DFT results

* orthorhombic FrZnCmTe3 (No. 63): r2SCAN+rVV10 net moment 0.00 μB per formula unit
* orthorhombic AmCm3V4O16 (No. 21): r2SCAN meta-GGA net moment 1 μB per formula unit, magnetisation 0.034 T
* triclinic NaCm(SeO4)2 (No. 2): r2SCAN meta-GGA net moment 0.00 μB per formula unit
* CmPoBr (P4/nmm): r2SCAN+rVV10 net moment 7 μB per formula unit, magnetisation 0.92 T
* monoclinic Cm(NO3)(OH)2 (No. 4): r2SCAN+rVV10 net moment 0.00 μB per formula unit
* tetragonal NaCmTiO4 (No. 129): r2SCAN meta-GGA net moment 0.00 μB per formula unit
* monoclinic BiCmBr6 (No. 5): r2SCAN+rVV10 net moment 7 μB per formula unit, magnetisation 0.29 T
* tetragonal NaCu2CmF8 (No. 97): r2SCAN+U net moment 5 μB per formula unit, magnetisation 0.38 T
* trigonal CrCmPoO6 (No. 163): r2SCAN meta-GGA net moment 0.00 μB per formula unit
* tetragonal EuCmV2O8 (No. 119): r2SCAN meta-GGA net moment 0.00 μB per formula unit
* Ba2BiCmO6 (P21/c): r2SCAN meta-GGA net moment 0.00 μB per formula unit
* trigonal Rb2CmBr6 (No. 164): r2SCAN+rVV10 net moment 6 μB per formula unit, magnetisation 0.23 T, spin polarisation at Fermi level 99 %